Calculated properties

DD-PBE0 predicts that ScAg3As2O8 in C2/m has a calculated minimum direct band gap of 3.294 eV.